DFT results

IrSnP in P2$_1$/c
functional: DFT-r2SCAN
principal component of the electric field gradient at the iridium site: -3.32 ×10²¹ V/m²
η$_Q$(Ir): 0.69
magnitude of C$_Q$(Ir): 65.5 MHz
highest pure quadrupole resonance frequency of iridium: 35.3 MHz

Co$_3$Rh$_2$Pt$_2$ in C2/m
functional: DFT-r2SCAN
principal component of the electric field gradient at the platinum site: 1.62 ×10²¹ V/m²
η$_Q$(Pt): 0.47